Computed values

At the r2SCAN+rVV10 level, a Si atom (in C8H21N2Si; bonded to H and 2 N, and to 4 Mo of the surface) of reacted SiH2(NHtBu)2 (split into C8H21N2Si (on Mo) and H (on Mo)) on bare Mo(110) (coverage 0.65 per nm²) (remark: other products may be lower) shows a d_Si-H of 1.67 Å, a shortest Si–N bond of 1.80 Å, a longest Si–N bond length of 1.81 Å, a minimum adsorbate–substrate bond length d(Si–Mo) of 2.46 Å, a d_max(Si–Mo) to the surface of 2.86 Å and a vertical position with respect to the top non-H surface atom prior to adsorption of 1.9 Å.
According to HSE06 on r2SCAN+rVV10 geometries, a perovskite BaTiO3 supercell of 8 formula units with 1 Ba replaced by Bi and another 1 by Li (lowest-energy arrangement identified, zero stress, space group P4mm) (remark: not checked against measurements) has a theoretical energy gap of 3.5 eV.
According to DFT (r2SCAN), Hf on Ti's site in amorphous TiB2 (mean over sites) (remark: a learned potential made the glass) has a QTAIM charge of Hf of 1.55 e, a volume assigned to hafnium by Bader partitioning of the charge density of 12.5 Å3, a Hf magnetic moment of 0 μB and a NN distance around Hf of 2.32 Å.
According to DFT-PBEsol, anti-site disordering in Si2Zr in Cmcm (degree of long-range order η = 0.76, 1 for perfect order, 0 for a random alloy) (remark: the lattice partly rebuilt itself on relaxing) has an electronic density of states at the Fermi energy, N(E_F) of 0.31 states/(eV atom) and a ΔE per atom with respect to the ideal crystal of 0.225 eV per atom.
According to PBEsol at r2SCAN's lattice, Al on Mg's site next to B on Mg's site in MgO in Fm-3m (charge +2, Cs symmetry, local vibrational mode: the 3rd highest of 4, mostly of atoms other than the defect's B and Al) (remark: its lab check passed, but had no case like this) has a harmonic wavenumber for a supercell of 78 lattice sites with single-k-point sampling of 842 1/cm.
At the optB88-vdW//rev-vdW-DF2 level, the reaction Al(CH3CH(CH2)CH3)(EtCp)* → Al(CH3CH(CH2)CH3)* + (EtCp)* on Al-terminated NiAl(100) (remark: the same calculation in rev-vdW-DF2 missed its lab check; an adsorbate's ring lies on the surface, and has nearly left its metal; no saddle, as the path falls straight to the products) shows an energy of the highest point on the proposed path relative to the adsorbed reactant of 0.21 eV.
According to G0W0@ωB97X-D3(BJ)//ωB97X-D3(BJ), gaseous SiH(NsBu2) (name: (di-sec-butylamido)hydridosilicon) has a negative of the energy of occupied level 13 relative to vacuum, counted from the highest, degenerate levels grouped of 17.0 eV, a negative of the energy of occupied level 14 relative to vacuum, counted from the highest, degenerate levels grouped of 18.7 eV and a negative of the energy of occupied level 15 relative to vacuum, counted from the highest, degenerate levels grouped of 19.5 eV.
According to DFT (r2SCAN), Si substituting for Cu at the Σ5 (310)[001] symmetric tilt grain boundary in fcc Cu (one Si atom per 0.20 nm² of boundary, pulled along its normal at 0 K with the lateral lattice held, 40-site bicrystal 3.6 Å across at its narrowest with boundaries 12 Å apart, strain counted from the clean bicrystal's length, tension positive) has a normal stress at 0% strain of 0.1 GPa, a normal stress at 3% strain of 5.6 GPa, a normal stress at 6% strain of 10.2 GPa, a normal stress at 9% strain of 13.7 GPa, a normal stress at 12% strain of 15.0 GPa and a normal stress at 12.75% strain of 14.4 GPa.
At the r2SCAN+rVV10 level, the reaction F(g) → F(surface) on initially bare Nb(110), after adsorbing 6.5 F per nm² (0.92 nm² cell) (remark: this method missed its lab check) shows an average reaction energy from zero to this coverage of -6.03 eV.
According to hybrid DFT (HSE06), an O vacancy holding one H (charge 0; as H on metal; the missing O was bonded to 2 Ga and 2 Zn; nearest metals Ga at 1.8 Å, Ga at 2.1 Å, Zn at 2.5 Å, Zn at 2.9 Å and Zn at 2.9 Å) in amorphous In-Ga-Zn oxide (In:Ga:Zn = 1:3:6) (remark: not checked against measurements; a learned potential made the glass) has an energy relative to the average of the two neighboring charge states (positive if this form is never stable) of 1.60 eV.
At the RPBE level, an O vacancy near the o-HfO2(100)/a-SiO2 interface (5.0 Å into the amorphous SiO2 from interface 1, total charge 0, reaction: Si-Si + a free H atom → Si• + H-Si, or a bridge of H) (remark: one path at one site in one model; an end point may not be fully relaxed; may include a change elsewhere in the stack; the start is hardly a minimum; not checked against measurements) shows an initial-state energy relative to the neutral site and a free H atom of 0.14 eV.
At the DFT (r2SCAN) level, the O atom (of those within 4 Å) whose 1s level changes most at an O vacancy (charge +2) in amorphous InGaZnO4 (remark: such values missed their lab check; a learned potential made the glass; some sites include a lasting rearrangement of the glass) shows a magnitude of the ¹⁷O quadrupole coupling constant C_Q (e²qQ/h), mean of 3 sites bonded to 3 In of 5.61 MHz, a mean magnitude of the ¹⁷O quadrupolar coupling constant C_Q over the 7 sites coordinated by 1 In and 2 Ga of 5.34 MHz and a mean magnitude of the nuclear quadrupole coupling constant C_Q of ¹⁷O over the 8 sites bonded to 1 In, 1 Ga and 1 Zn of 5.06 MHz.
According to HSE06 at r2SCAN's lattice, a carbon–magnesium defect pair (C_B–Mg_B) in c-BN (charge -2, C1 symmetry, local vibrational mode: the only one) (remark: may lie within the host's longitudinal optical band) has a wave number within the harmonic approximation of 1377 1/cm.
According to r2SCAN+rVV10, a surface Ta atom (bonded to H and 5 N; 0.5 Å below the adsorbate-free surface's top heavy atom) beside reacted HI (split into I (on Ta) and H (on Ta)) on clean (100) facet of the cubic polymorph of TaN (distorted structure) (surface coverage 0.65 nm⁻²) (remark: the thin slab distorts; the surface is metastable, as it has a lower form; other products may be lower) has a d_Ta-H of 1.78 Å, a shortest Ta–N bond of 2.11 Å and a longest Ta–N bond length of 2.36 Å.
According to PBEsol on r2SCAN+rVV10 geometries, a shorted Hf0.5Zr0.5O2-based FeCAP (Pca21 phase, (001) orientation) with CoSi2(001) electrodes terminated by cobalt (abrupt-interface monodomain model, ordered alloy, film thickness of 8 cation sheets, CoSi2 in the fluorite structure epitaxially strained to the film, P vs. cubic fluorite) (remark: not checked against measurements; the electrode is strained by up to 5.1%) has an out-of-plane electric field E_film (negative if opposed to the polarization P) of 8.4 MV/cm.
At the rev-vdW-DF2 level, Co(CO)4 adsorbed on Co/Si-terminated CoSi(100) precovered with 3.4 CO per nm² (1.17 nm² cell) (remark: it may split as it lands) shows a net adsorbate charge (Bader partitioning of the electron density) of -1.01 e, an adsorption-induced work function shift Δφ of 0.13 eV and a highest harmonic wavenumber of the adsorbate of 2057 1/cm.
At the DFT (r2SCAN) level, a single C atom inserted into amorphous Ru70Ta30 (in one cell, at the highest saddle of the easiest endless path, with nearby atoms Ru 1.92, Ru 2.03, Ta 2.07, Ta 2.17 Å away) (remark: a learned potential made the glass) shows a Bader atomic charge q(C) of -1.11 e, an estimated partial volume per C atom of 7.7 Å3 and a maximum host-atom displacement d_max (found for tantalum) of 0.64 Å.
At the r2SCAN molecular dynamics level, the recoil ejection of TiO from the surface of initially bare TiN(100), then modified (added O: 8.4 per nm²) (kick along the outward normal to the group TiO as a whole with ligands that it shared with its neighbours, which has 1 Ti-N, 3 Ti-O and 1 O-Ti bonds to the surface and whose Ti lies 0.25 Å below the highest atom, 0.71 nm² cell at 0 K, one trajectory after a recoil of 16.47 eV) shows a restoring force on the TiO group at t = 79.26 fs of 1.70 eV/Å, a restoring force on the TiO group at t = 100.94 fs of 0.95 eV/Å and a restoring force on the TiO group at t = 126.43 fs of 0.62 eV/Å.
According to PBEsol ΔSCF on r2SCAN+rVV10 geometries, an N atom (in C8H20N2Si; bonded to H, C and Si) of reacted SiH2(NHtBu)2 (split into C8H20N2Si (on O and Ru) and 2 × H (on Ru)) on 0.25 ML O(hcp)/Ru(0001)-(2×2) (surface coverage 0.57 nm⁻²) (remark: its lab check passed, but had no case like this; other products may be lower) has an E_B(N 1s) (E_F = 0, calibrated to one experimental line) of 397.73 eV.
According to rev-vdW-DF2, the band of the rock of CH3 bonded to Si (the highest in wavenumber of 3 such; 3 modes per cell) at the reacting site before the step O-SiMe3* + GaMe3 → O-GaMe2* + SiMe4 (earlier: SiMe3(NMe2) binds at O-H and loses NMe2 as HNMe2) on α-cristobalite SiO2(101) with a single-silanol density of 4.9 nm⁻² (A_cell = 1.6 nm²) (remark: such values missed their lab check in r2SCAN+rVV10) has an intensity-weighted ⟨ν̃_harm⟩ of 839 1/cm.
According to HSE06 ΔSCF on r2SCAN+rVV10 geometries, a surface Hf atom (bonded to 6 O, and to I of the adsorbate; 1.9 Å below the adsorbate-free surface's top heavy atom) beside intact adsorbed HI on monoclinic HfO2(-111) hydroxylated to 2.3 bridged and 2.3 terminal OH groups/nm² (surface coverage 0.76 nm⁻²) (remark: its lab check passed, but had no case like this; at best metastable, as a reacted form is lower; less sure for a transition metal in a compound) has a Hf 4f7/2 core-level shift with respect to the substrate line of 0.17 eV.
At the r2SCAN+rVV10 level, the reaction HCl(g) → HCl(surface, split or whole) on restructured, hydroxylated tetragonal-phase SrTiO3(001) slab, SrO-terminated, with OH bridging pairs of Sr and lattice OH, with 6.6 HCl per square nanometre adsorbed (A = 1.21 nm² per surface cell) (remark: not checked against measurements; a rebuilt layer, which a real surface needn't reach) shows an average reaction energy from zero to this coverage of -1.72 eV and a mean reaction energy between 5.0 nm⁻² and this coverage of -1.52 eV.
At the ωB97M-V//ωB97X-D3(BJ) level, the gas-phase dissociative ionization e⁻ + MgCp(OSiMe3) → MgCp⁺ + OSiMe3 + 2 e⁻ (remark: not checked against measurements) shows a 0 K thermochemical threshold energy of 11.49 eV.
At the HSE06 ΔSCF on r2SCAN geometries level, a Ga atom (neighbours O at 1.92, 1.94, 1.97, 2.00, 2.03 and 2.26 Å; nearest metal Ga at 2.74 Å) in amorphous oxide with a metal composition of In:Ga:Zn = 1:4:1 (quenched sample no. 8, free of defects) (remark: not checked against measurements; a learned potential made the glass) shows a Ga 2p core-level binding energy shift relative to the Ga average in the defect-free film of -0.10 eV.